DFT results

Compound & Symmetry & Theory & Theoretical smallest direct gap [eV] & Hole mass (harmonic mean over directions) [m_e] \\
\hline
ordered Cd$_{0.6}$Hg$_{0.4}$S$_{0.8}$Se$_{0.2}$ & I$\bar{4}$m2 & HISS & 1.384 & 0.353 \\